## a free-standing (10-10) film of 6 cation layers cut from α (corundum, R-3c) Al2O3, indexed on a 4.8 × 4.8 × 13.0 Å cell, bare
r2SCAN+rVV10 results
remark: not checked against measurements
tensile (+) or compressive (−) surface stress along the cell's 4.75 Å axis: 1.44 N/m
tension-positive surface stress at right angles to the cell's 4.75 Å side: 1.29 N/m
absolute in-plane shear surface stress parallel to the 4.75 Å cell edge: 0.10 N/m

## a free-standing (001) film of 10 cation layers cut from rutile (P42/mnm) SnO2, bare
r2SCAN+rVV10 results
remark: not checked against measurements
tensile (+) or compressive (−) surface stress along the cell's 4.75 Å axis: 2.70 N/m
tension-positive surface stress at right angles to the cell's 4.75 Å side: 2.70 N/m
absolute in-plane shear surface stress parallel to the 4.75 Å cell edge: 0.00 N/m